DFT results

crystal & symmetry & functional & result \\
\hline
MgHf$_{3}$Co$_{4}$ & R-3m & r2SCAN meta-GGA & per-atom electron population of the occupied Hf(5d) states 3.3; occupied Hf 5d band centre relative to E$_{F}$ -2.41 eV; per-atom electron population of the occupied Co(3d) states 7.9; occupied Co 3d band centre relative to E$_{F}$ -1.94 eV \\
Rb3Ce2NdSe6 & C2/m & r²SCAN+rVV10 & V/N 32.7 Å³/atom \\